{"formula": "Al2Hf2O7", "sg": "C2/m", "xc": "HSE06", "computed direct band gap [eV]": 5.388}
{"formula": "2H-CuScO₂", "sg": "P6₃/mmc", "case": "under uniaxial strain of -3% in the [1-100] direction", "xc": "r2SCAN", "energy relative to the unstrained structure [meV per atom]": 6.804, "uniaxial stress σ (positive in tension) [GPa]": -5.701}